Calculated properties

We ran HSE06 on an N vacancy near the interface of Si₃N₄ on polar Al₀.₂₅Ga₀.₇₅N surfaces (3.7 Å from the N-face Al₀.₂₅Ga₀.₇₅N (0001̄) interface (interface 2) into the amorphous Si₃N₄, bonded to 3 Si) (remark: one site in one model; a metastable level; the glass itself may hold the carrier; includes a wider rearrangement of the stack; the defect moves or rebonds away from this site; not converged with the cell's size; this method missed its lab check) and found that its transition level above valence band of Al0.25Ga0.75N (+3/+2) is 3.11 eV, its transition level below conduction band of Al0.25Ga0.75N (+3/+2) is 0.61 eV, its transition level above valence band of amorphous Si3N4 (+3/+2) is 2.47 eV and its transition level below conduction band of amorphous Si3N4 (+3/+2) is 1.97 eV. We ran TASK on a near-interface N dangling bond in Al₂O₃/Al₀.₂₅Ga₀.₇₅N(0001) with two N-Ga back bonds and one N-Al back bond (interface 2 (Al₂O₃ on N-polar Al₀.₂₅Ga₀.₇₅N(0001̄)), 1.3 Å into the Al₀.₂₅Ga₀.₇₅N) (remark: one site in one model; the same calculation in HSE06 failed its lab check on Si and SiC) and found that its transition level above valence band of Al0.25Ga0.75N (0/-1) is 1.00 eV.